Within r²SCAN+rVV10, Cs3CaNp3S8 [R-3m, No. 166] is found to have a nearest-neighbour Np–S distance of 2.73 Å, a nearest-neighbour Ca–S distance of 2.84 Å and a nearest-neighbour Cs–S distance of 3.48 Å. Ca3Pd3Pt [Cmcm, No. 63] was studied in DFT-r2SCAN, where its NN Pd–Pd separation equals 2.62 Å, its nearest-neighbour Pd–Pt distance equals 2.65 Å and its nearest-neighbour Ca–Pd distance equals 2.88 Å. MgNb4Ru5 [P4/mmm, No. 123] was studied in DFT-r2SCAN, where its nearest-neighbour Nb–Ru distance equals 2.63 Å and its nearest-neighbour Mg–Ru distance equals 2.80 Å. C14H13NO3S [P-1, No. 2] was studied in r²SCAN+rVV10, where its nearest-neighbour H–N distance equals 1.04 Å, its nearest-neighbour C–H distance equals 1.08 Å, its nearest-neighbour C–O distance equals 1.24 Å, its NN C–C separation equals 1.38 Å, its nearest-neighbour C–N distance equals 1.40 Å and its nearest-neighbour O–S distance equals 1.44 Å. Within DFT-r2SCAN, AgMg(SO4)2 [P-1, No. 2] is found to have a nearest-neighbour S–O distance of 1.46 Å, a nearest-neighbour Mg–O distance of 2.01 Å and a nearest-neighbour Ag–O distance of 2.08 Å. Within r²SCAN+U, K3CuNi2F9 [C2/m, No. 12] is found to have a nearest-neighbour Cu–F distance of 1.90 Å, a nearest-neighbour Ni–F distance of 1.99 Å and a nearest-neighbour K–F distance of 2.80 Å. Within DFT-r2SCAN, ZrCuIn [P63mc, No. 186] is found to have a nearest-neighbour Cu–In distance of 2.62 Å and a nearest-neighbour Zr–Cu distance of 2.80 Å. Within r²SCAN+rVV10, CeBi3S6 [P21/m] is found to have a nearest-neighbour Bi–S distance of 2.65 Å and a nearest-neighbour Ce–S distance of 2.90 Å. Gd2ZnGa3 [Cm, No. 8] was studied in DFT-r2SCAN, where its nearest-neighbour Zn–Ga distance equals 2.53 Å, its NN Ga–Ga separation equals 2.58 Å and its nearest-neighbour Gd–Ga distance equals 3.05 Å. Within DFT-r2SCAN, SrLaAgS3 [Pnma] is found to have a nearest-neighbour Ag–S distance of 2.49 Å, a nearest-neighbour La–S distance of 2.90 Å and a nearest-neighbour Sr–S distance of 3.00 Å. Sr3NF3 [Pm-3m] was studied in DFT-r2SCAN, where its nearest-neighbour Sr–F distance equals 2.57 Å and its nearest-neighbour Sr–N distance equals 2.57 Å. Within DFT-r2SCAN, MgZr2In3 [Cmmm, No. 65] is found to have a NN In–In separation of 3.04 Å, a nearest-neighbour Zr–In distance of 3.07 Å and a nearest-neighbour Mg–In distance of 3.08 Å.